Computed values

Formula	System	Method	Remark	Result
reaction HI* → H* + I* on Ru(0001) precovered with 1.3 dmpd per nm²	1.59 nm² cell, dmpd: 2,4-dimethylpentadienyl	r2SCAN+rVV10//rev-vdW-DF2	the same calculation in rev-vdW-DF2 missed its lab check on clean surfaces' barriers; the saddle is mainly another motion than the bond's breaking	reverse activation barrier from the separately adsorbed products 2.77 eV
step H2O* + I* → HI* + OH* on Mo(321) with a preadsorbed I coverage of 6.3 nm⁻²	surface cell area 1.11 nm²	r2SCAN+rVV10//rev-vdW-DF2	the same calculation in rev-vdW-DF2 missed its lab check on clean surfaces' barriers; an adsorbed state may be short-lived	reverse activation barrier from the separately adsorbed products 0.88 eV
SiH3Cl* dissociation to SiH3* and Cl* on N(CH3)2-precovered (3.7 nm⁻²), Si-terminated C54-TiSi2(111)	surface cell area 1.36 nm²	rev-vdW-DF2	this method missed its lab check on clean surfaces' barriers; the layer rearranges into a higher form than its reference, and a lower one may exist	reverse activation barrier from the separately adsorbed products 0.96 eV; apparent activation barrier, referenced to the gas-phase reactant 0.45 eV; transition-state destabilisation relative to the clean surface, both energies referenced to the gas (positive = less stable) 0.52 eV
H loss from adsorbed SiH3Cl to give SiH2Cl* and H* on the Co/Si termination of CoSi(100) after preadsorption of 3.4 CO/nm²	surface cell area 1.17 nm²	rev-vdW-DF2	this method missed its lab check on clean surfaces' barriers	reverse activation barrier from the separately adsorbed products 0.45 eV; apparent activation barrier, referenced to the gas-phase reactant -1.35 eV
dissociation of adsorbed SiH2Cl2 into adsorbed SiH2Cl and Cl on the I-covered, Si-terminated Mo3Si(110) surface (5.9 I nm⁻²)	surface cell area 1.35 nm²	rev-vdW-DF2	this method missed its lab check on clean surfaces' barriers; the saddle has no imaginary mode on a rigid slab; the layer rearranges into a higher form than its reference, and a lower one may exist; DFT didn't follow the whole path	reverse activation barrier from the separately adsorbed products 0.59 eV
CH3CH2I* → CH2CH2I* + H* on Ir(111) precovered with 4.8 I/nm²	surface cell area 1.03 nm²	RPBE//rev-vdW-DF2	the layer rearranges into a higher form than its reference, and a lower one may exist	reverse activation barrier from the separately adsorbed products 0.84 eV; apparent activation barrier, referenced to the gas-phase reactant 1.94 eV; transition-state destabilisation relative to the clean surface, both energies referenced to the gas (positive = less stable) 1.80 eV
Si3H8* → SiH3SiH2SiH2* + H* on the Si-terminated TaSi2(10-12) surface with 3.9 N(CH3)2/nm² preadsorbed	surface cell area 1.53 nm²	r2SCAN+rVV10//rev-vdW-DF2	the same calculation in rev-vdW-DF2 missed its lab check on clean surfaces' barriers; the surface itself rearranges; the layer rearranges into a higher form than its reference, and a lower one may exist; an adsorbed state may be short-lived	reverse activation barrier from the separately adsorbed products 0.87 eV
scission of surface-bound RhCl(CO) into surface-bound RhCl and CO on Rh(211) predosed with O to 15.0 atoms/nm²	surface cell area 1.07 nm²	rev-vdW-DF2	this method missed its lab check on clean surfaces' barriers; the surface itself rearranges; the layer rearranges into a higher form than its reference, and a lower one may exist; an adsorbed state may be short-lived; the search may have missed a lower arrangement of the layer	reverse activation barrier from the separately adsorbed products 1.76 eV
cleavage of SiH3CH3* into SiH2CH3* + H* on a tetragonal MoSi2(112) slab terminated by Si and pre-covered by 4.0 N(CH3)2 per nm²	surface cell area 1.24 nm²	RPBE//rev-vdW-DF2	the barrier may be too high, as the path starts above the reactants' lowest state; the saddle has no imaginary mode on a rigid slab; the barrier may be too low, as DFT didn't follow the whole path	reverse activation barrier from the separately adsorbed products 1.53 eV; apparent activation barrier, referenced to the gas-phase reactant 2.04 eV